Computed values

compound, symmetry, case, functional, result
monoclinic Ge₂IrPt₃Si₂, Pm, (010) in-plane biaxial strain of +1.5%, DFT-PBEsol, lattice constant a 5.672 Å; lattice constant b 3.560 Å; lattice constant c 6.118 Å; density 13.16 g/cm³; mean distance to the nearest neighbour 2.448 Å; shortest distance from Ir to its first shell of neighbours 2.405 Å
monoclinic Co₃Ni₃Pd₂, Pm, (001) in-plane biaxial strain of +2%, DFT-PBEsol, magnetic moment 1.04 μB/atom